[PBE] BaEuTe2 in R-3m: formation energy = -1.75 eV/atom
[PBE] ScBC in P6₃/mmc: formation energy = -0.60 eV/atom
[r2SCAN+rVV10] NbZrI₅ in P1̄: formation energy = -0.89 eV/atom
[r2SCAN+rVV10] RbMo3Te3 in P63/m: formation energy = -0.59 eV/atom
[r²SCAN] Pt₂NiY in R3̄m: formation energy = -0.87 eV/atom
[r²SCAN] Pd₂LaSi in Pnma: formation energy = -0.94 eV/atom
[r²SCAN] WLi₂Se₄ in I4̄2m: formation energy = -0.80 eV/atom
[r²SCAN] Ru₂KGe₂ in Fddd: formation energy = -0.14 eV/atom